First-principles data

| Formula | Symmetry | System | Functional | Remark | Result |
|---|---|---|---|---|---|
| SiO2 (amorphous, densified) | - | reaction Si-O + HCl → Si-Cl + H-O of one molecule with one Si-O bond, at a single Si–O bond (length 1.65 Å) picked for a low-lying product, the Si attacked having 4 O bonded and the O leaving having 2 Si, angled 123° to the bond, TS | r2SCAN+rVV10 | the glass is a bond-switching model | imaginary frequency ωi of the unstable mode in an otherwise rigid glass 419 1/cm; distance between the attacked Si and the leaving O 1.78 Å; Si···Cl separation of the attacked centre and the guest molecule's Cl 2.49 Å; d(Cl_molecule–H_transferred) 1.40 Å; distance between the leaving O and the transferred H 1.40 Å |
| cubic Mo3Al | Pm-3n | Cr3Si-type, (011)[100] shear, other stress components relaxed | r2SCAN | - | shear force per unit deformed area at 21% shear strain 20.5 GPa; shear force per unit deformed area at 24.5% shear strain 22.6 GPa; shear force per unit deformed area at 28% shear strain 24.0 GPa; shear force per unit deformed area at 31.5% shear strain 24.6 GPa; shear force per unit deformed area at 35% shear strain 23.9 GPa |
| wurtzite AlN | P63mc | Hf on Al's site next to a vacancy of Al, charge +1, spin 3/2, about Cs symmetry, nucleus: N with 3 Al at 1.89 to 1.94 Å, 3.54 Å from the atom with the most spin | DD-PBE0 on HSE06 geometries | the ground state is unsure | a_iso(¹⁴N) 9.47 MHz; nitrogen-14 anisotropic hyperfine parameter (A∥ − a)/2 12.2 MHz; e²Qq/h (¹⁴N) 5.21 MHz; site spin magnetisation (Voronoi-cell integration) 0.809 electrons |
| a-SiOCN containing 11 at.% H (Si40O40N18C10H14 cell) | - | reaction Si-O + CH3OH → Si-OCH3 + H-O of one molecule with one Si-O bond, one bond chosen as representative, 1.6 Å long, coordination 3 O + 1 C at the attacked Si and 2 Si at the leaving O, angle at that O 120° | r2SCAN+rVV10 | the glass is a bond-switching model; rough, as the saddle's unstable mode wasn't resolved; the attacked bond doesn't fully break; a higher saddle may lie on the way | zero-point energy correction to the transition-state energy relative to the free gas and the empty glass 0.04 eV |
| trigonal yttrium oxide fluoride | - | Pt_i center | DD-RSH-CAM | a lower state may be missing; spin-orbit coupling matters here, and is left out; less sure for a partly filled d or f shell; the host's gap may be too wide; this method missed its lab check | (4+/2+) charge transition level above the VBM 2.86 eV; (4+/2+) charge transition level below the CBM 5.67 eV; (2+/0) charge transition level above the VBM 4.31 eV; (2+/0) charge transition level below the CBM 4.21 eV |
| reaction Al(CH3)2Cl* → Al(CH3)Cl* + CH3* on the Al/Ni termination of NiAl(110) precovered by Cp at 3.7 per nm² | - | supercell area of 1.64 nm² | harmonic transition-state theory on rev-vdW-DF2 | this method missed its lab check on clean surfaces' barriers; may be too fast, as any rise to the separated fragments isn't counted | log10 of the forward rate coefficient in s⁻¹ at 200 °C 0.2; log10 of the forward rate coefficient in s⁻¹ at 300 °C 2.0; log10 of the forward rate coefficient in s⁻¹ at 400 °C 3.3; log10 of the unblocked reaction probability per gas-surface encounter at 300 °C (no blocking by the layer) -9.7 |
| aminated monoclinic HfO2(001) (bridging NH2: 3.8 nm⁻², bridging OH: 3.8 nm⁻²) | - | Cl atom (bonded to B, and to Hf of the surface; accepting an H bond from N) of intact adsorbed BCl3, coverage 0.95 × 10¹⁴ cm⁻² | PBEsol ΔSCF on r2SCAN+rVV10 geometries | not checked against measurements; the surface is metastable, as it has a lower form | Cl 2p3/2 binding energy shift relative to Cl bonded to B in gas-phase BCl3 -3.24 eV |
| zinc blende AlN with Be on 16.7% of the cation sites and Ge on 16.7% of the cation sites | - | stress-free, one quasi-random Al32Be8Ge8N48 cell | r2SCAN+rVV10 | not checked against measurements | a 4.316 Å |
| gaseous NEtMe | - | name: ethylmethylaminyl radical | binary-encounter-Bethe (BEB) theory on G0W0 levels//ωB97X-D3(BJ) | not checked against measurements | total electron ionization cross section at 70 eV 11.1 Å²; total electron ionization cross section at 100 eV 10.8 Å²; total electron ionization cross section at 200 eV 8.60 Å²; total electron ionization cross section at 500 eV 5.04 Å²; total electron ionization cross section at 1000 eV 3.06 Å² |
| amorphous 3:2:1 indium-gallium-zinc oxide | - | In atom (bonded to 6 O; to 7 O without the defect; 3.73 Å from the defect) at an O vacancy holding one H (charge -1; as H on metal; the missing O was bonded to 1 In, 2 Ga and 1 Zn; nearest metals Ga at 1.8 Å, Ga at 2.2 Å, In at 2.5 Å, Ga at 3.0 Å and Zn at 3.2 Å) | r2SCAN | such values missed their lab check, which had only other elements; a learned potential made the glass; it may ionize in a larger cell; metals trap two of the electrons, and in HSE06 such forms are almost never as stable as charge +1; includes a lasting rearrangement of the glass | ¹¹⁵In NQCC (C_Q) 166 MHz; quadrupolar asymmetry parameter ηQ 0.29 |
| amorphous indium gallium oxide with an atomic In:Ga ratio of 1:2 | - | 24 In atoms, defect-free, melt-quenched sample 4 | LAK on r2SCAN geometries | such values missed their lab check, which had only other elements; a learned potential made the glass | average absolute nuclear quadrupole coupling constant C_Q of ¹¹⁵In across all sites 203 MHz; mean abs(C_Q) of ¹¹⁵In (10 sites, In–O CN = 5) 210 MHz; mean abs(C_Q) of ¹¹⁵In (13 sites, In–O CN = 6) 198 MHz |
| the reaction MoH2(cyclo[CCHCHCHCH])(Cp)* → MoH2(Cp)* + cyclo[CCHCHCHCH]* on Si-terminated hexagonal MoSi2(10-11) | - | - | rev-vdW-DF2 | this method puts whole depositions too far uphill | ΔE of reaction with adsorbates at infinite separation -0.76 eV |
| isolated slab of 4 cation layers cleaved from bulk brookite TiO2 parallel to (210) | - | indices for (a, b, c) = (9.2, 5.4, 5.1) Å, 4 H2O(ads) per 73 Å² on each side | LDA on r2SCAN+rVV10 geometries | the same calculation in r2SCAN+rVV10 missed its lab check | surface formation energy (mean of both faces, relative to the crystal and free H2O at 0 K) -0.3 J/m²; total-energy change on adsorption per H2O added to the pristine slab (negative if stabilizing) -1.463 eV |
| SiH3N(CH3)2 on Si-terminated PtSi(011) (cell axes b < a < c) pre-covered with 17.7 Pt/nm² | - | supercell area of 1.58 nm² | r2SCAN+rVV10//rev-vdW-DF2 | the same calculation in rev-vdW-DF2 missed its lab check on clean surfaces; an adsorbed state may be short-lived; it may split as it lands | adsorption energy E_ads (negative = bound) -1.48 eV; ΔE_ads relative to the clean surface (positive = weaker adsorption) 0.15 eV |
| Ir(C2H4)2Cp adsorbed on Ir(211) precovered with 5.5 H per nm² | - | supercell area of 1.82 nm² | rev-vdW-DF2 | - | net adsorbate charge (Bader partitioning of the electron density) -0.21 e; ΔΦ_ads -0.96 eV |
| SiHCl3 adsorbed on Ni-terminated δ-Ni2Si(100) (axes b < a < c) precovered with 5.7 Cl per nm² | - | 1.05 nm² cell | rev-vdW-DF2 | this method missed its lab check on clean surfaces; an adsorbed state may be short-lived; it may split as it lands | ΔE_ads relative to the clean surface (positive = weaker adsorption) 0.65 eV |
| amorphous In-Ga oxide (In:Ga = 1:5) | - | O atom (bonded to 1 In and 3 Ga; 2.81 Å from the defect) at an O vacancy holding one H (charge +1; as H on metal; the missing O was bonded to 1 In and 2 Ga; nearest metals Ga at 2.0 Å, In at 2.1 Å, Ga at 3.0 Å, Ga at 3.1 Å and Ga at 3.6 Å) | LAK on r2SCAN geometries | such values missed their lab check; a learned potential made the glass | ¹⁷O quadrupolar coupling constant C_Q 2.69 MHz |
| Hf0.5Zr0.5O2/SiO2/Si(001) | - | O atom (bonded to 3 Zr at 2.04 to 2.48 Å and 1 Hf at 2.07 Å; 0.2 Å from the defect's centre; 2.7 Å into the amorphous Hf0.5Zr0.5O2 from the SiO2/Hf0.5Zr0.5O2 interface nearest the channel's lower face) at an O vacancy (charge +2; 2.8 Å into the amorphous Hf0.5Zr0.5O2 from the SiO2/Hf0.5Zr0.5O2 interface nearest the channel's lower face) in a stack | HSE06 ΔSCF | atoms' shifts narrowly missed their lab check; one small model of the interface; atoms move off their sites; the defect has rebonded away from its first site; a final state kept from drawing electrons into an empty level | O 1s binding energy shift with respect to the same atom without the defect 1.25 eV |
| fragmentation of Rh(100)-bound BH2OC(CF3)(CHC(CF3)(O)) into BH2 and hexafluoroacetylacetonate (hfac) adsorbates | - | hfac: hexafluoroacetylacetonate | harmonic transition-state theory on rev-vdW-DF2 | this method missed its lab check on barriers | log10 of the reverse rate constant in s⁻¹ at 300 °C, per site at unit coverages 1.5; log10 of the reaction probability per incident gas molecule at 300 °C 0.0 |
| glassy ZnSnO3 | - | reaction Zn-O + NH3 → Zn-NH2 + H-O of one molecule with one Zn-O bond, at a 1.91 Å Zn–O bond taken as representative, attacked Zn coordinated to 4 O, leaving O to 2 Zn and 1 Sn at angles of 103° and 117° to the bond, IS with the molecule adjacent | r2SCAN+rVV10 | a learned potential made the glass; other bonds change too | atoms-in-molecules (AIM) charge on the Zn undergoing attack 1.27 e; Bader charge on the leaving O atom -1.27 e; net Bader charge on the reacting molecule's N -1.37 e; net Bader charge on the transferring H 0.53 e |
| beta-Ga2O3 | C2/m | Fe on Ga's site next to Sn on Ga's site, charge +1, spin 5/2, on the Ga site with 6 O at a mean 2.00 Å and the Ga site with 6 O at a mean 2.00 Å, about C1 symmetry, nucleus: O with 2 Ga at 1.84 to 1.95 Å and 1 Fe at 1.93 Å, 1.93 Å from the atom with the most spin | HSE06 | - | smallest-magnitude principal value of the ¹⁷O hyperfine tensor -9.29 MHz; oxygen-17 hyperfine interaction tensor eigenvalue with the middle absolute value -12.5 MHz; ¹⁷O principal hyperfine coupling constant (largest in magnitude) -18.7 MHz; core contribution to the ¹⁷O Fermi contact term 4.11 MHz |
| gaseous Cr(C15H39N4Si3) (C15H39N4Si3 has SMILES C[Si](C)(C)[N-]CCN(CC[N-][Si](C)(C)C)CC[N-][Si](C)(C)C) | - | from the crystal, s.g. P21/c, 4 f.u./primitive cell | rev-vdW-DF2 | - | μ 2.48 D; ⟨Cr–N⟩ 1.980 Å |
| solid Ga(C8H7F3NO2)3 (C8H7F3NO2 has SMILES Cc1nc(C=C([O-])C(F)(F)F)oc1C) | - | molecular crystal, space group Pbca, 8 formula units per primitive cell, hypothetical packing copied from the Al analogue | rev-vdW-DF2 | this method missed its lab check on differences between like compounds; this functional's sublimation energies depend on the pseudopotentials | electronic energy change on sublimation (no vibrational terms) 159.3 kJ/mol; subl. enthalpy (298 K, ΔE_static − 2RT approximation) 154.3 kJ/mol; crystal dissociation energy into unrelaxed monomers 167.4 kJ/mol; intramolecular energy change on going from the crystal conformation to the relaxed gas-phase conformation -8.1 kJ/mol |
| a-InGaZnO4 with OH coverage of 6.9 nm⁻² | - | O atom (in C4H11O3Si; bonded to C and Si) of the adsorbed product of the step O-Si(OEt)3* + H2O → O-Si(OH)(OEt)2* + EtOH (earlier: Si(OEt)4 binds at O-H and loses OEt as EtOH), coverage 0.86 × 10¹⁴ cm⁻² | r2SCAN on r2SCAN+rVV10 geometries | one small patch, and a learned potential made the glass; the surface is metastable, as it has a lower form; the product may have lower forms | atoms-in-molecules (AIM) charge on O in the ground state -1.38 e; q_Bader(O) with the core hole (hole charge included) -0.77 e; gain in QTAIM electron population of the adsorbate due to the core hole (exaggerates the charge transfer) 0.12 |